Calculations on Pb₃YTe₄ (space group Cmmm, #65) with DFT-PBEsol yield a ΔEf of -0.58 eV atom⁻¹.